Crystal  Space group  System  Functional  Result
Mg6SnO8  Fm-3m  Cu substituting for Mg, 1 in 24  PBEsol+SOC  theoretical HOMO-LUMO energy gap ΔE_HL 0.118 eV
rhombohedral C5TaTi3W  R3m  neutral C vacancy (site 4 of 5), 40-atom host supercell  r²SCAN+rVV10+SOC  near-Fermi-level density of states (DOS, window half-width ≈ 0.4 eV) 0.270 states/eV per atom